Simulation summary

TASK gives H-decorated O vacancy near the interface of amorphous Al₂O₃ on amorphous SiO₂ (1.7 Å into the amorphous SiO2 from interface 1) (remark: one site in one model; shallow levels aren't counted; the passivant doesn't stay bonded at the defect) a stable charge state at the VBM of amorphous Al₂O₃ of 3 e and a defect charge state with the Fermi level at the conduction band edge of amorphous Al₂O₃ of -1 e.